Compound	Space group	System	Method	Remark	Result
wurtzite GaN	P63mc	Mn on Ga's site next to a vacancy of Ga, charge +1, spin 2, about C1 symmetry, nucleus: Ga with 4 N at 1.93 to 1.97 Å, 6.1 Å from the atom with the most spin	r2SCAN on HSE06 geometries	a state with opposed spins is lower; the ground state is unsure; the isotropic part lacks core polarization; in a test radical the isotropic part was over 25% off the all-electron value	isotropic ⁶⁹Ga hyperfine coupling a -23.2 MHz; axial ⁶⁹Ga hyperfine coupling b (A∥ = a + 2b) 0.26 MHz
dissociation step *RhCl(PF3)2 → *RhCl(PF3) + *PF3 on Al/Rh(111) with 11.4 Al atoms per nm² already on the surface	-	slab cell with a surface area of 1.57 nm²	r2SCAN+rVV10//rev-vdW-DF2	the same calculation in rev-vdW-DF2 missed its lab check on clean surfaces' barriers; the surface itself rearranges; the layer rearranges into a lower form than its reference; an adsorbed state may be short-lived; it may split as it lands; counts from the reactant's rearranged layer; the top may be too high, as its layer is in a higher form than the reactant's; the search may have missed a lower arrangement of the layer; the slab's lower magnetic state isn't used	activation barrier from the adsorbed reactant 1.17 eV
bixbyite In2O3	Ia-3	Ga on In's site next to Hf on In's site, charge +1, on the In site with 6 O at 2.18 Å and the In site with 6 O at 2.13 to 2.23 Å, atom: Ga with 6 O at 2.03 to 2.13 Å, part of the defect	r2SCAN ΔSCF	such values missed their lab check, which had only other elements	core-level Ga 2p binding-energy shift (relative to Ga on In's site at charge 0) 0.34 eV; initial-state part of the Ga 2p shift (relative to Ga on In's site at charge 0) 0.34 eV; final-state (screening) part of the Ga 2p shift (relative to Ga on In's site at charge 0) 0.00 eV
α-cristobalite SiO2(101) with 4.9 single silanols per nm²	-	band of the Si-O stretch of O bonded to Mg and Si (the higher in wavenumber of 2 such; one mode per cell) at the reacting site before the step Mg-O-H* + Hf(NMe2)4 → Mg-O-Hf(NMe2)3* + HNMe2 (earlier: MgCp2 binds at O-H and loses Cp as CpH, then H2O replaces the grafted group's Cp with OH, releasing CpH), 1.6 nm² cell	rev-vdW-DF2	such values missed their lab check in r2SCAN+rVV10; other bonds also changed, which the equation doesn't show	harmonic wavenumber 1071 cm-1
InAl3P4	P-43m	interstitial Au, an ordered alloy	HSE06	-	distance from the Au atom to its nearest neighbour, P (charge +1) 2.30 Å; distance from the Au atom to its nearest neighbour, P (charge 0) 2.30 Å; distance from the Au atom to its nearest neighbour, P (charge -1) 2.31 Å
beta-CSi	-	defect pair of N substituting for C and a missing Si atom, 3C polytype, defect charge -1, C_3v-symmetric configuration	r²SCAN	-	mean distance from N to 3 Si neighbours (for the defect's N) 1.771 Å; net spin moment 2 μB
NNb	P-6m2, hexagonal	Au substituting for Nb	r²SCAN	-	Bader charge of Au -0.05 e; magnetic moment of Au 0 μB; relaxation volume 3.2 Å³; shortest Au-N distance 2.43 Å; shortest Au-Nb distance 2.81 Å
H loss from cyclo[CCCH2CHCCHCH2CH]* to the surface, giving cyclo[CCCHCH2CHCCHCH]* + H*, on Pt(111)	-	-	harmonic transition-state theory on optB88-vdW//rev-vdW-DF2	the same calculation in rev-vdW-DF2 missed its lab check on barriers	log10 of the forward rate constant in s⁻¹ (200 °C) 3.5; log10 of the forward rate constant in s⁻¹ (300 °C) 5.3; log10 of the forward rate constant in s⁻¹ (400 °C) 6.5; log10 of the backward rate constant in s⁻¹ (300 °C, per site at unit coverages) 5.4
a single Ni adatom on W(110) under 3% of biaxial tension	-	-	r2SCAN+rVV10	this method missed its lab check on metal adatoms	adsorption energy from the free atom (negative if bound) -4.789 eV
Si(110) with adsorbed H covering the rest of the surface	-	band of the antisymmetric deformation of GeH3 bonded to Ge (4 modes per cell) at the reacting site after the step Ge2H6(g) → GeH3* + GeH3* (at two bonded surface atoms (bare Ge and bare Ge)), 1.3 nm² per periodic cell	rev-vdW-DF2	the product may have lower forms	harmonic wavenumber (intensity-weighted mean) 841 cm-1
fluorite CaF2	-	defect pair of Na substituting for Ca and a missing Ca atom, in the lowest-energy configuration along its migration path	PBEsol	the pair may not be bound; not checked against measurements	lowest principal value of the elastic dipole (positive if it expands the crystal) (charge -3, Fermi level at the valence band top) 13.5 eV; middle principal value of the elastic dipole (positive if it expands the crystal) (charge -3, Fermi level at the valence band top) 13.6 eV; highest principal value of the elastic dipole (positive if it expands the crystal) (charge -3, Fermi level at the valence band top) 13.6 eV
hydroxyl-covered anatase TiO2(001) with a terminal OH density of 4.7 × 10¹⁴ cm⁻²	-	surface O atom (bonded to H and 2 Ti; 1.0 Å below the adsorbate-free surface's top heavy atom) beside the adsorbed product of the step O-TiBr3* + H2O → O-TiBr2(OH)* + HBr (earlier: TiBr4 binds at O-H and loses Br as HBr), surface coverage 0.78 nm⁻²	PBEsol ΔSCF on r2SCAN+rVV10 geometries	its lab check passed, but had no case like this; the real surface's full reconstruction is left out; the product may have lower forms	core-level O 1s binding energy (from the vacuum level of the adsorbate-free surface, calibrated to one measured line) 536.97 eV; core-level O 1s binding-energy shift (relative to the substrate's own line) 1.28 eV
diamond(111) fully terminated by H, one H per top-layer C atom	-	ordered monolayer of the alkene C10H20 (C-H* + R-CH=CH2 → C-CH2CH2R*, R = octyl)	r2SCAN+rVV10 on rev-vdW-DF2 geometries	not checked against measurements; a small difference, which magnifies errors	reaction energy per added molecule (on going from 3.65 to 4.56 per nm², negative if favourable) -1.6 eV; reaction energy per added molecule (on going from 4.56 to 5.21 per nm², negative if favourable) -0.8 eV
HfO2 on InGaZnO4 (both amorphous)	-	O atom (bonded to 1 H at 0.98 Å and 2 Hf at 2.09 to 2.31 Å; bonded to the added H; 4.1 Å into the amorphous HfO2 from the interface) at an O vacancy with added 2 H (charge +4; 5.3 Å into the amorphous HfO2 from the interface) in a stack	HSE06 ΔSCF	atoms' shifts narrowly missed their lab check; one small model of the interface; includes a wider rearrangement of the stack; the passivant doesn't stay bonded at the defect	core-level O 1s binding-energy shift (relative to the mean line inside the amorphous HfO2 without the defect) 1.99 eV
CMo	P-6m2, hexagonal	palladium impurity atoms dissolved, rich limits from the elemental reference phases or the onset of spontaneous vacancy formation, neglecting secondary compound phases	RPBE on r2SCAN geometries	the same calculation in r2SCAN missed its lab check	equilibrium activation energy of diffusion by Mo vacancies, from its most stable site (Mo-rich) 7.98 eV; equilibrium activation energy of diffusion by Mo vacancies, from its most stable site (C-rich) 7.62 eV
amorphous Ga-Zn oxide (Ga:Zn = 1:5)	-	O atom (bonded to 4 Zn; 3.32 Å from the defect) at interstitial H (charge -1; as a hydroxyl; nearest metals Zn at 2.3 Å, Zn at 2.3 Å, Zn at 2.4 Å, Zn at 2.6 Å and Zn at 2.9 Å)	HSE06 on r2SCAN geometries	such values missed their lab check; a learned potential made the glass; it may ionize in a larger cell; metals trap two of the electrons, and in HSE06 such forms are almost never as stable as charge +1; includes a lasting rearrangement of the glass	quadrupole coupling C_Q of ¹⁷O 1.81 MHz